| formula | symmetry | system | method | distance from the Na atom to its nearest neighbour, O (charge +1) [Å] | displacement of the Na atom from the lattice site (charge +1) [Å] | distance from the Na atom to its nearest neighbour, O (charge 0) [Å] | displacement of the Na atom from the lattice site (charge 0) [Å] | distance from the Na atom to its nearest neighbour, O (charge -1) [Å] | displacement of the Na atom from the lattice site (charge -1) [Å] |
|---|---|---|---|---|---|---|---|---|---|
| orthorhombic MgZnO2 | Pmc2_1, no. 26 | Na-for-Zn substitution (Na_Zn), atomically ordered alloy | HSE06 | 2.10 | 0.40 | 2.14 | 0.09 | 2.18 | 0.03 |